crystal	symmetry	system	theory	remark	result
Cs6Pb5InBr18	P-1	-	r2SCAN+rVV10	-	G 7 GPa; tensile modulus 17 GPa
NaNbTe2	No. 194	-	HSE06	-	calculated VBM–CBM gap 0.81 eV
Bi2Cr5O18	P1	-	r2SCAN+rVV10	-	total magnetic moment per atom 0.00 μB/atom
Cs2ZnSe2	C2/m	-	r2SCAN+rVV10	-	calculated E_g (direct) 2.45 eV
Ba2RhGa	No. 160	-	r2SCAN+rVV10	the magnetic order is undecided	total magnetic moment per atom 0.10 μB/atom
CsBS6	No. 31	-	r2SCAN+rVV10	-	average volume per atom 27.4 Å³ per atom
Sm2ReBC	No. 62	-	r2SCAN	4f moments left out	total magnetic moment per atom 0.00 μB/atom
MnTi4O10	No. 88	-	r2SCAN+U	-	K_0 192 GPa
Pd2ZnAl2	P4/mbm	-	r2SCAN	-	heat of formation -0.66 eV atom⁻¹
Au2Ti6N5	P4/mmm	(001) surface	r2SCAN	-	surface formation energy 0.42 J/m^2
Ac3Bi2	No. 166	-	optB86b-vdW	-	total magnetic moment per atom 0.00 μB/atom
Ru2ZrAl	No. 123	-	r2SCAN	-	density 8.70 g/cm^3; E_coh 6.21 eV atom⁻¹; DOS at the Fermi level 0.509 per eV per atom